TASK run on W-on-Ga substitutional defect near the amorphous Al₂O₃/amorphous InGa₃Zn₂O₈ heterointerface, at a depth of 0.6 Å in amorphous InGa₃Zn₂O₈ from interface 1 (remark: one site in one model; a metastable level in HSE06; the glass itself may hold the carrier; includes a wider rearrangement of the stack; the same calculation in HSE06 missed its lab check) finished: thermodynamic charge-state transition energy (+2/+1) measured from the valence band top of amorphous InGa₃Zn₂O₈ = 2.54 eV
HISS run on an O vacancy with added S near the interface of amorphous HfO2 on amorphous InGa3Zn2O8, 0.2 Å into the amorphous HfO2 from interface 1 (remark: one site in one model; a metastable level in HSE06; includes a wider rearrangement of the stack; its depth differs with its charge; the same calculation in HSE06 missed its lab check) finished: thermodynamic charge-state transition energy (+3/+2) measured from the valence band top of amorphous InGa₃Zn₂O₈ = 2.37 eV